PBE run on Ge3SiO8 (space group Immm), -3.6% uniaxial strain along [100] finished: electron band mass = 0.30 m₀